Calculations on HfZr3Cu2 in P4mm with PBEsol (remark: without LO-TO splitting) yield a highest phonon wavenumber at q = 0 (without LO–TO splitting) of 211 1/cm.
Calculations on SnCd4Se5 in I-4 (+1% biaxial strain in the (001) plane) with SG4 yield an E_strain of 0.452 meV/atom and an avg. in-plane stress (+ = tension) of 0.278 GPa.
With WC, we obtain for tetragonal BaRh2Ge2 in I4/mmm a ΔH_f of -0.8 eV per atom.
Calculations on NiAs-type AlAs (-2.4% biaxial strain in the (0001) plane) with optB88-vdW (remark: doubtful) yield an E_strain of 10.16 meV/atom.
Calculations on orthorhombic La2AuNi2 in Immm with PBEsol (remark: without LO-TO splitting) yield a highest phonon wavenumber at q = 0 (without LO–TO splitting) of 160 1/cm.
Calculations on orthorhombic SnGeO4 in Cmmm with LDA yield a lowest Γ-point phonon frequency excluding acoustic modes (imaginary reported as negative) of 113.5 1/cm.
Calculations on BaInAl3 in F222 with HSE06 (remark: doubtful) yield a mean density of states in a window of roughly ±0.4 eV centred on E_F of 0.231 states/eV per atom.
With PBEsol, we obtain for cubic Sr2BiTaO6 in Fm-3m a ΔH_f of -2.5 eV per atom.
Calculations on monoclinic K2ZnZrS4 in P2/m with PET-MAD-S 1.6 (machine-learned potential) yield a B_0 of 51 GPa.
Calculations on Sr2Nb2O7 in C2/m with PBEsol yield a calculated minimum vertical band gap of 4.179 eV. In the lab, Sr2Nb2O7 (layered perovskite, Cmc21) shows a band gap of 3.9 eV.
Calculations on monoclinic La6Sb3Se2S in C2/m (-1.5% uniaxial strain along [010]) with PBEsol yield a lowest Γ-point phonon frequency excluding acoustic modes (imaginary reported as negative) of 57.88 1/cm.
With PBEsol, we obtain for rutile SnO2 (+1.5% shear strain between [100] and [001]) an E_strain of 0.764 meV/atom and a shear stress σ_s of 1.331 GPa.
Calculations on cubic NbCoNiAl in F-43m (at 4.5 GPa) with PBEsol yield a magnetic moment per atom of 0.2 μB per atom.
With PBEsol, we obtain for monoclinic YInCu2Te4 in P2/m a B_0 of 42 GPa.
Calculations on tetragonal TaNiCu2 in P4mm with HISS yield a mean density of states in a window of roughly ±0.2 eV centred on E_F of 0.411 states/eV per atom and an average v_F of 5.245 10⁵ m/s.
Calculations on tetragonal Sc3Pd2Au in P4/mmm (on the lattice of Sc3Pd2Cu) with HSE06 yield a calculated E_g of 0.0 eV.